Computed values

Calculations on zinc telluride (ZnTe) [P6222] with PBE yield a K0 of 48 GPa. In the lab, ZnTe (cubic ZnS type, F-43m) shows a bulk modulus of 51 GPa (mean cation polyhedral modulus, equals crystal's by symmetry).